Formula	Space group	Theory	Remark	Top optical phonon [cm-1]
Al2InP2Sb	P3m1	PBEsol	without LO-TO splitting	420